Calculated properties

Within DD-r²SCAN, a S dopant on a C site next to a vanadium dopant on a Si site in 4H-CSi [P6_3mc, #186] (charge-state-specific ground-state geometry) (remark: not checked against measurements) is found to have a ΔV_rel (q = +1, E_F = E_V) of 13.2 Å3, a relaxation volume (charge state +1, electron reservoir at the CBM) of 13.6 Å3, a dΔE_f/dε for (001) in-plane biaxial strain (positive in tension), q = +1, ε_F = 0 at the VBM of -490 meV/% and a slope of defect formation energy vs. tensile strain, uniaxial stress along [100], charge +1, Fermi level at the valence band edge of -196 meV/%.